HSE predicts that a (10-10)-oriented surface of SSb<sub>2</sub>Y<sub>3</sub> (P-3m1) (14.4 Å thick layer) (remark: doubtful) has a density of electronic states g(E) within roughly 0.2 eV on either side of the Fermi level of 0.333 states/eV per atom. BEEF-vdW gives a neutral Ge vacancy in Sr2SnGe2 (P4/mbm) (30-atom cell, from the pure elements) (remark: doubtful: it includes the strain energy of another functional's geometry) a formation energy of 0.64 eV. GGA-PBEsol predicts that a (001)-oriented surface of AgAu<sub>2</sub>Cu<sub>2</sub>Pd<sub>2</sub> (C2/m) (5.9 Å thick layer) has a WF of 4.76 eV. HSE gives a (110)-oriented surface of AuRu<sub>2</sub>Y<sub>3</sub> (P4/mmm) (9.6 Å thick layer) (remark: doubtful: it includes the strain energy of another functional's geometry) an E<sub>surf</sub> of 1.52 J m-2. SevenNet-l3i5 (machine-learned potential) gives CoNi4Cu (P4/mmm) an elastic constant C<sub>44</sub> of 116.1 GPa, a ν (Hill average) of 0.323, an isotropic aggregate V<sub>P</sub> of 5.879 km s⁻¹, an aggregate shear-wave velocity V<sub>S</sub> of 3.009 km s⁻¹ and a Debye temperature derived from elastic moduli of 453.4 K. rVV10 predicts that a Ti-for-Bi substitution (Ti<sub>Bi</sub>) (7-fold site) in Bi<sub>2</sub>F<sub>2</sub>OS (Pmc2<sub>1</sub>) (1-in-8 replacement) has a net spin magnetisation per cell of 1 μ_B and a maximum local spin moment of 0.200 μ_B. HSE predicts that a (11-20)-oriented surface of AlAuC<sub>2</sub>Nb<sub>4</sub> (P-6m2) (6.2 Å thick layer) (remark: doubtful: it includes the strain energy of another functional's geometry) has an E<sub>surf</sub> of 2.60 J m-2. r²SCAN gives the (10-10) surface of PtCu4Ga (P-3m1) (14.4 Å film) an E<sub>surf</sub> of 1.05 J m-2. HSE predicts that a Ge-for-As substitution (Ge<sub>As</sub>) in AsC<sub>2</sub>SbTa<sub>4</sub> (P-6m2) (1-in-4 replacement) has a density of electronic states g(E) within roughly 0.4 eV on either side of the Fermi level of 0.301 states/eV per atom. GGA-PBEsol predicts that the (110) surface of AgMnBr3 (C2/m) (11.5 Å film) (remark: doubtful: the result may have an error that comes from the set-up or the analysis) has a maximum local spin moment of 4.461 μ_B. r²SCAN predicts that P<sub>3</sub>Ru (P-1) has a ΔH<sub>f</sub> of -0.61 eV/atom. optB86b-vdW gives Te substituting for Cl in KO2Cl (Cmcm) (1 in 8) (remark: doubtful: it includes the strain energy of another functional's geometry) a ΔE<sub>sub</sub> of -1.32 eV. GW (G₀W₀@r²SCAN) predicts that a 2D sheet of Bi<sub>2</sub>Ge<sub>2</sub>Se<sub>5</sub> (P-3m1) (2L) has a calculated smallest direct gap of 0.689 eV. GGA-PBEsol predicts that Lu<sub>2</sub>Ni<sub>2</sub>Sn (P4/mbm) has a ΔH<sub>f</sub> of -0.62 eV/atom. PBEsol0 gives a neutral vacant Mg site (Va<sub>Mg</sub>) (site 2 of 3) in CdMg<sub>3</sub>Se<sub>6</sub>Zn<sub>2</sub> (Cm) (cell size N<sub>atoms</sub> = 36) (remark: doubtful) a net spin magnetisation per cell of 2 μ_B. HSE gives a (110) film of CoGaGe (about 10 Å thick (on the ordered crystal's own axes)) a calculated VBM–CBM gap of 0.00 eV. PBEsol+SOC gives the (110) surface of Fe2PtPd (P4/mmm) (3.8 Å film) (remark: doubtful) a density of electronic states g(E) within roughly 0.2 eV on either side of the Fermi level of 1.079 states/eV per atom. GGA-PBEsol predicts that a (100)-oriented surface of AlGa<sub>3</sub>N<sub>6</sub>Sc<sub>2</sub> (C2/m) (4.5 Å thick layer) has an electron affinity (EA) of 3.04 eV. MS-B86bl gives Li₃PrSb₂ (P3̄m1) a density of electronic states g(E) within roughly 0.2 eV on either side of the Fermi level of 0.689 states/eV per atom, a spin polarisation of the electronic states near the Fermi level of 96.32 % and a maximum local spin moment of 1.986 μ_B. HSE predicts that a neutral vacant Pb site (Va<sub>Pb</sub>) in CdPbSe<sub>2</sub> (R3m) (cell size N<sub>atoms</sub> = 28) has a calculated largest gap near E<sub>F</sub> of 1.875 eV and a calculated highest occupied to lowest unoccupied eigenvalue gap of 0.000 eV. rVV10 predicts that S<sub>5</sub>TeZr<sub>3</sub> (P31m) has a ΔH<sub>f</sub> of -1.55 eV/atom. PET-OMAD-S (machine-learned potential) predicts that a (101)-oriented surface of RhW (P4/mmm) (11.2 Å thick layer) has an E<sub>surf</sub> of 2.61 J m-2. HISS gives MoNb<sub>2</sub>Ti (Fm-3m) a calculated VBM–CBM gap of 0.00 eV. HSE gives the (11-20) surface of NiF3 (R-3) (4.8 Å film) a maximum local spin moment of 0.944 μ_B. BEEF-vdW gives a N-for-C substitution (N<sub>C</sub>) (next to 6 Hf) in C<sub>5</sub>Hf<sub>2</sub>Ta<sub>4</sub> (C2/m) (1-in-15 replacement) a density of electronic states g(E) within roughly 0.4 eV on either side of the Fermi level of 0.311 states/eV per atom. HSE gives the (110) surface of Hf3ZrC4 (P4/mmm) (6.9 Å film) (remark: doubtful: it includes the strain energy of another functional's geometry) an E<sub>surf</sub> of 1.85 J m-2. r²SCAN+D3(BJ) predicts that Sr substituting for Rb in Rb2LiInF6 (Fm-3m) (1 in 8) has a calculated largest gap near E<sub>F</sub> of 6.120 eV and a calculated highest occupied to lowest unoccupied eigenvalue gap of 0.000 eV. PBEsol+DMFT predicts that Ta substituting for Se in CuSeO4 (C2/c) (1 in 6) has a largest lasting magnetic moment of any d shell in the paramagnetic regime of 0.852 μ_B and a largest instantaneous d-shell magnetic moment of 0.940 μ_B. N12-SX predicts that the (100) surface of YAgSSe (P21) (12.5 Å film) (remark: doubtful: it includes the strain energy of another functional's geometry) has an E<sub>surf</sub> of 0.45 J m-2. PET-OMat-S (machine-learned potential) predicts that TiCu2Ag6 (Immm) has a G<sub>Hill</sub> of 23.22 GPa, an E<sub>VRH</sub> of 64.59 GPa, a highest phonon frequency at q = 0 for the cell used in the calculation of 213.1 cm⁻¹, an enthalpy of mixing ΔH<sub>mix</sub> from the I4/mmm end members TiCu<sub>8</sub> and TiAg<sub>8</sub> of 63.68 meV/atom, a ν (Hill average) of 0.391 and an isotropic aggregate V<sub>P</sub> of 3.748 km s⁻¹. LDA (VWN) gives Zn substituting for Ga in Mg2Rh5GaB2 (P4/mbm) (1 in 4) a density of electronic states g(E) within roughly 0.4 eV on either side of the Fermi level of 0.309 states/eV per atom. GGA-PBEsol gives Hf substituting for Ni in L12 Ni3Fe (Pm-3m) (1 in 24) a density of electronic states g(E) within roughly 0.4 eV on either side of the Fermi level of 0.906 states/eV per atom, a spin polarisation of the electronic states near the Fermi level of -56.67 % and a maximum local spin moment of 2.863 μ_B.